{"compound": "WMo2Te6", "space_group": "P-6m2, hexagonal", "method": "r2SCAN+rVV10", "ρ [g cm⁻³]": 7.93}
{"compound": "rhombohedral Th2Co17", "method": "r²SCAN", "thorium 6d occupation number per atom": 3.2, "centroid of the occupied Th 6d PDOS (EF = 0) [eV]": -3.04, "thorium 5f occupation number per atom": 0.7, "centroid of the occupied Th 5f PDOS (EF = 0) [eV]": -1.82, "cobalt 3d occupation number per atom": 7.8, "centroid of the occupied Co 3d PDOS (EF = 0) [eV]": -2.69}
{"compound": "C2H8Br3CuNO", "space_group": "P-1", "method": "r2SCAN+rVV10", "second-order elastic constant C45 [GPa]": -1.3, "second-order elastic constant C46 [GPa]": -1.4, "second-order elastic constant C56 [GPa]": -3.6}
{"compound": "RaLaNiRuO6", "space_group": "I-4", "method": "r2SCAN+U", "volume [A^3/atom]": 12.9}